First-principles data

Formula; Symmetry; Case; Functional; Remark; Result; measured
MoWSTe₃; P3m1; S(W)× defect, 24-atom simulation cell; rVV10; -; "average nearest-neighbor outward relaxation at the defect site 0.138 Å; maximum change in position of a host atom 0.287 Å"; -
ordered Ga₀.₂Al₀.₈As(100) surface; Imm2; film 4.0 angstroms in thickness; DFT-PBE; -; electron affinity χ 3.74 eV; -
TaWS2Se2; P3m1; neutral Se-on-W antisite, 24-atom cell, from the pure elements; PBE+D3(BJ); -; formation enthalpy 4.82 eV; -
Pb2ZrTiO6; Cm; neutral O vacancy (next to 1 Ti and 1 Zr), 30-atom cell; DFT-HSE06; -; "theoretical widest DOS gap near the Fermi level EF 1.718 eV; theoretical energy gap between occupied and unoccupied states 1.559 eV"; -
HfSiC2; -; (11-20) film, about 10 Å thick (on the ordered crystal's own axes), with Ti for the outermost Hf; vdW-DF-cx; -; electron affinity χ 3.31 eV; -
Zr₃Si₂; -; (100)-oriented slab, ≈11 Å thick, Si → Ga substitution at the outermost Si sites; DFT (LDA); -; workfunction 3.49 eV; -
ordered In₀.₅Ga₀.₅N; C2/m; -; PET-OMat-S (machine-learned potential); -; mean atomic volume 11.4 A^3/atom; -
WHfN₂(112̄0) surface; P6̄m2; film 8.8 angstroms in thickness; PET-OMat-S (machine-learned potential); -; surface formation energy 1.96 J/m²; -
AlGaInP₃; P3m1; Si(Al) defect (site 1 of 2), site fraction 1/6; DFT-PBEsol; -; substitutional energy 1.72 eV; -
Cr3Si-type triniobium aluminide; -; Hf(Nb) defect, site fraction 1/24; LAK; -; average DOS within approximately ±0.4 eV of the Fermi level 1.114 states/eV per atom; -
nickel germanide(112̄0) surface; R3̄m; film 9.8 angstroms in thickness; SevenNet-0 (machine-learned potential); -; surface formation energy 0.65 J/m²; -
skippenite (Bi2Se2Te); R-3m; sheet, 3 layers; PBE+D3(BJ); -; ionisation energy 5.45 eV; -
LuMg(112̄0) surface; P6̄m2; film 9.8 angstroms in thickness; DFT-PBEsol; -; "average nearest-neighbour interatomic distance 3.210 Å; z_max − z_min of the slab's atomic positions 8.274 Å; smallest interatomic separation 3.183 Å"; -
Nb₃S₄(0001) surface; P6₃/m; film 6.7 angstroms in thickness; DFT-r2SCAN; -; average DOS within approximately ±0.2 eV of the Fermi level 0.479 states/eV per atom; -
bcc iron(001) surface; -; film 12.7 angstroms in thickness; DFT-PBE; -; surface formation energy 2.57 J/m²; Fe (α (bcc), Im-3m): mean surface energy = 2.2 J/m²
Nd₂SbO₂(101) surface; I4/mmm; film 3.8 angstroms in thickness; DFT-PBE; doubtful; "average DOS within approximately ±0.2 eV of the Fermi level 0.776 states/eV per atom; spin polarization near EF 63.32 %"; -
Ti₂CO₂(100) surface; I4̄m2; film 9.8 angstroms in thickness; DFT-HSE06; -; theoretical Eg^dir 0.879 eV; -
ordered Cd₀.₅Zn₀.₅S; P3m1; -; revPBE; -; theoretical Eg^dir 1.514 eV; -
Cr₂NiTe₄(001) surface; C2/m; film 17.9 angstroms in thickness; DFT-PBE; -; "average nearest-neighbour interatomic distance 2.642 Å; z_max − z_min of the slab's atomic positions 17.02 Å; smallest interatomic separation 2.560 Å"; -
ordered GaTe₀.₂₅Se₀.₇₅; -; 2D form; DFT-PBEsol; doubtful; electron affinity χ 3.99 eV; -
VMoS₃Se; P3m1; Vac(Se)× defect, 24-atom simulation cell; PBE+D3(BJ); -; "average nearest-neighbor outward relaxation at the defect site -0.038 Å; maximum change in position of a host atom 0.047 Å"; -
inverse Heusler Mn2CoSi; F-43m; neutral Mn vacancy (next to 4 Mn and 4 Si), 32-atom cell; LAK; doubtful: the average over energy may be far from the value at the Fermi level itself, and can even change the other way; spin polarization near EF -30.63 %; -
MoTiN₂; P3̄m1; -; PET-OMAD-S (machine-learned potential); -; "shear modulus (VRH average) 188.0 GPa; E_VRH 467.7 GPa; single-crystal elastic constant C11 498.4 GPa; single-crystal elastic constant C12 161.3 GPa; single-crystal elastic constant C13 202.3 GPa; single-crystal elastic constant C33 644.1 GPa"; -
Al₄GeO₈(001) surface; C2/m; film 22.8 angstroms in thickness; HSE06@PBE; -; theoretical Eg^dir 3.993 eV; -